Computed values

Within r²SCAN, the copper indium aluminum oxide Cu$_{2}$InAlO$_{4}$ (P2/m) is found to have a ΔH$_{f}$ of -1.74 eV per atom.
the strontium yttrium silicide SrYSi (P4/nmm) (using the SrYGa cell parameters) was studied in AM05, where its electronic density of states near the Fermi level (within about 0.2 eV) equals 0.967 states/eV per atom.
Within r²SCAN, the Co-Al-Ni compound Co$_{3}$AlNi$_{2}$ (P3m1) is found to have an electronic density of states near the Fermi level (within about 0.2 eV) of 0.789 states/eV per atom, a spin polarization near E$_{F}$ of -58.64 % and a maximum spin magnetic moment on a single atom of 1.963 μB.
AsPO$_{2}$F$_{6}$ (P-1) was studied in LDA, where its calculated E$_{g}$ (direct) equals 4.880 eV.
InSbF6 (C2/m) (+2.25% shear strain between [100] and [010]) was studied in GGA-PBEsol, where its strain energy per atom equals 0.286 meV/atom and its σ$_{shear}$ equals 0.224 GPa.
Within HSE, the titanium zirconium vanadium germanide Ti$_{2}$ZrVGe$_{2}$ (P-4m2) (-1% biaxial strain parallel to (001)) is found to have a lowest optical-branch frequency at the BZ center (negative for an imaginary mode) of 118.2 cm^-1.
Within r²SCAN+rVV10, BeZn$_{4}$S$_{4}$Se (Imm2) (remark: doubtful: it includes the strain energy of another functional's geometry) is found to have a ΔH$_{f}$ of -1.01 eV per atom.
Within mBEEF, the potassium magnesium rhodium hydride KMgRhH$_{6}$ (F-43m) is found to have a ΔH$_{f}$ of -0.24 eV per atom.
ordered AgI$_{0.25}$Cl$_{0.75}$ (Pm-3m) was studied in vdW-DF-cx (remark: doubtful: it includes the strain energy of another functional's geometry), where its ΔH$_{f}$ equals -0.44 eV per atom.
Within LAK, Ta2RuAl3 (R-3m) is found to have a ΔH$_{f}$ of -0.54 eV per atom.
AgNaCdSiS4 (I-4) was studied in GGA-PBEsol, where its lowest optical-branch frequency at the BZ center (negative for an imaginary mode) equals 43.54 cm^-1, its relative permittivity ε$_{r}$ (electronic contribution, averaged over directions) equals 5.518, its long-wavelength refractive index n$_{∞}$ averaged over polarisation directions equals 2.349 and its linear birefringence (e-ray index minus o-ray index) equals -0.017.
K2CdF6 (Fm-3m) (on the lattice of Rb2CdF6) was studied in HSE, where its lowest optical-branch frequency at the BZ center (negative for an imaginary mode) equals -272.5 cm^-1.